DFT results

| crystal | space group | system | method | remark | result |
|---|---|---|---|---|---|
| the aqueous cleavage of the Ti-O bond of Ti(OH)3-OTi(OH)3 (a cluster model of TiO2) by HO2⁻ (keeping its O-O bond) | - | 3 further explicit waters, etchant at 1 mol/L, an alternative to the lowest path found, a path on which the metal first binds the new group | r2SCAN-D4/SMD//B3LYP-D4 | this method missed its lab check; the metal has fewer neighbors than in many solids, so may react far more easily than its film; the metal may hold too few waters; ωB97M-V's barriers on metals are below measured ones; forms with a further bridge, which can be much lower, were left out | maximum Gibbs energy rise from the reactants or any minimum to a later transition state at 25 °C 66.1 kJ mol⁻¹ |
| gaseous Fe(C2H4)(CO)3 | - | name: tricarbonyl(ethylene)iron | B2GP-PLYP-D3(BJ)//ωB97X-D3(BJ) | a ground state's spin is unsure; spin-contaminated | singlet–triplet electronic energy gap (ES − ET) -1.22 eV |
| low-density non-crystalline InGaZnO₄ (mass density 5.24 g/cm³) | - | In atom (bonded to 5 O; to 4 O without the defect; 3.75 Å from the defect) at an O vacancy holding one H (charge -1; as H on metal; the missing O was bonded to 1 In, 1 Ga and 1 Zn; nearest metals Zn at 1.6 Å, Ga at 2.1 Å, In at 2.7 Å, In at 3.6 Å and In at 3.7 Å) | r2SCAN | such values missed their lab check, which had only other elements; a learned potential made the glass; metals trap two of the electrons, and in HSE06 such forms are almost never as stable as charge +1; includes a lasting rearrangement of the glass | ¹¹⁵In quadrupolar coupling constant C_Q -159 MHz; EFG asymmetry parameter η 0.36 |
| rock salt yttrium bismuthide | - | r2SCAN lattice parameters and atomic positions | HSE06 + Boltzmann transport with a constant relaxation time | the same calculation in r2SCAN missed its lab check on Hall coefficients for a constant mean free path; without dispersion, so weakly bound layers or chains may lie too far apart; the mean Hall coefficient's sign depends on the scattering that is assumed | ordinary RH (295 K, B → 0) 20.3 ×10⁻¹⁰ m³/C |
| Si(OEt)4 adsorbed on Si(100)-(2×1), with one F on each dimer atom | - | coverage 0.85 per nm², intact | r2SCAN+rVV10 | at best metastable, as a reacted form is lower in r2SCAN+rVV10 | d_min(O_ads···F_surf), nonbonded 2.64 Å; largest change in C-O bond length on adsorption 0.016 Å; largest change in Si-O bond length on adsorption 0.015 Å |
| amorphous TiO₂ with 4.1 OH/nm² | - | reaction O-H* + MoO2Br2 → O-MoOBr2(OH)*, slab cell with a surface area of 1.46 nm² | rev-vdW-DF2//r2SCAN+rVV10 | r2SCAN+rVV10 missed its lab check on barriers; a higher saddle may lie on the way; an unconfirmed saddle; one patch of a glass that a learned potential made | reaction barrier from the adsorbed state 0.83 eV; transition-state level, with the zero of energy at the separated reactants -0.17 eV |
| low quartz (silica) | - | Hᵢ–Fᵢ pair, μ_tot(q = +1) = 1 μB, μ_tot(q = 0) = 0 μB, q = 0 in a metastable atomic configuration | HSE06 + one-dimensional multiphonon theory | from an extrapolated curve; such values missed their lab check badly, and real capture can be far faster | hole capture cross section by direct multiphonon emission at 300 K for the defect in charge state 0 9.9e-18 cm²; hole capture cross section by direct multiphonon emission at 150 K for the defect in charge state 0 2.3e-18 cm²; hole capture cross section by direct multiphonon emission at 450 K for the defect in charge state 0 3.1e-17 cm²; nonradiative hole capture coefficient at 300 K, direct multiphonon emission, for a centre initially in charge state 0 5.6e-11 cm³/s; thermal activation energy of σp near 300 K, hole capture by the defect in charge state 0 0.07 eV |
| hydrogen at the coincidence-lattice interface between Ru(0001) and the N-terminated (000-1) face of wurtzite-structure AlN | - | one solute per 0.76 nm² of interface, lattice-matched at 4:3 surface cells with a 30° twist, mismatch strain of 0.5% and 0.5% taken up by AlN | RPBE | not checked against measurements; an idealized interface, with no sites tried inside the AlN | min E_seg vs. interstitial solute in bulk Ru (E_seg < 0: segregation favored) -0.02 eV |
| single gas-phase pair of neutral B and K atoms | - | lowest state found, head-on (180° c.m. scattering), c.m. energies | scalar-relativistic MP2 | not checked against measurements | distance of closest approach at 1000 eV 0.2993 Å; distance of closest approach at 3000 eV 0.1718 Å |
| ZnO:Sb (P63mc, [Sb] = 2.6×10²¹ cm⁻³, 6.25% of Zn sites) | - | periodic array of neutral dopants, at the undoped r2SCAN lattice, site symmetry 1, no spin-orbit coupling | LAK on r2SCAN geometries | not checked against measurements; another form is close in energy, and other methods may prefer it | mean energy of the Sb p level in the conduction band (above the valence band edge) 4.19 eV; bottom of the Sb p level in the conduction band (above the valence band edge) 3.24 eV; top of the Sb p level in the conduction band (above the valence band edge) 5.69 eV; filling of the Sb p level in the conduction band 0.0 %; share on Sb of the Sb p level in the conduction band 35 % |
| HfSn₂ | P6₂22, #180 | r2SCAN lattice parameters and atomic positions | r2SCAN + SOC | - | resistivity–mean free path product for transport along a, constant-λ approximation 15.2 ×10⁻¹⁶ Ω m²; (ρ₀λ)_c, constant mean free path 19.2 ×10⁻¹⁶ Ω m²; ρ0λ from the directionally averaged conductivity in the constant-mean-free-path approximation 16.4 ×10⁻¹⁶ Ω m² |
| glassy Ga₂O₃ | - | Ga atom (bonded to 4 O; 1.57 Å from the defect) at an O vacancy holding one H (charge -1; as H on metal; the missing O was bonded to 3 Ga; nearest metals Ga at 1.3 Å, Ga at 1.6 Å, Ga at 2.6 Å, Ga at 3.5 Å and Ga at 3.5 Å) | HSE06 on r2SCAN geometries | such values missed their lab check; a learned potential made the glass; metals trap two of the electrons, and in HSE06 such forms are almost never as stable as charge +1 | C_Q(⁷¹Ga) 23.0 MHz |